When CdGePAs (space group Cc) is calculated with r2SCAN, the CBM effective mass is 0.06 m0.

We ran SCAN+rVV10 on MgCuP (space group #186) and found that its CBM effective mass is 0.34 m0.

We ran r2SCAN on TaAsO5 (space group P4/n) and found that its CBM effective mass is 0.66 m0.

We ran PBEsol on ordered Mg0.5Zn0.5WO4 (space group #3) and found that its CBM effective mass is 1.72 m0.